Computed values

Task: estimate the r2SCAN+rVV10 result for the reaction O-MoCl4* + BEt3 → O-MoEtCl3* + BEt2Cl (ligand swap with a co-reactant; following O-H* + MoCl5 → O-MoCl4* + HCl; the grafted Mo is bonded to one O of the surface) on α-cristobalite SiO2(101) with 4.9 single silanols per nm² (1.63 nm² cell).
Answer: TS distance between the Mo and C atoms that become bonded 2.32 Å, TS distance between the B and Cl atoms that become bonded 1.90 Å, TS bond length of the C–B bond that is cleaved 2.16 Å, TS bond length of the Mo–Cl bond that is cleaved 2.47 Å and νi(TS), lower bound 148 cm⁻¹